Calculated properties

SiH$_2$(SiH$_3$)-SiH$_3$ + HO$_2$⁻ (aqueous Si–Si cleavage, O–O bond retained, Si cluster model), 1 M etchant, 3 more waters treated explicitly, associative channel by ωB97M-V/SMD//B3LYP-D4 (remark: this method missed its lab check; rough, as its top isn't a saddle) => Gibbs energy barrier at 25 °C (largest rise from the reactants or any minimum reached first) 62.2 kJ/mol, log10 of the Eyring rate per bond in s⁻¹ (25 °C, 1 mol/L of etchant) 1.9, log10 of the second-order Eyring rate constant per bond in L mol⁻¹ s⁻¹ (25 °C, dilute limit) 1.9
amorphous In-Ga-Zn-O (In:Ga:Zn = 4:1:1), O atom (bonded to 3 In and 1 Ga at 1.92 to 2.35 Å), undefected host, quenched structure no. 3 by r2SCAN meta-GGA (remark: such values missed their lab check; a learned potential made the glass) => quadrupole coupling C_Q of ¹⁷O -2.75 MHz, field-gradient asymmetry η 0.80